DFT results

| Formula | Symmetry | System | Functional | Remark | Change in the fault energy per 1% of sites (estimated for a dilute random solution) [mJ/m²] |
|---|---|---|---|---|---|
| Ru | P63/mmc | S on Ru's site at the I1 stacking fault on (0001) | DFT (r2SCAN) | this method missed its lab check; a lower structure may be missing | -24.6 |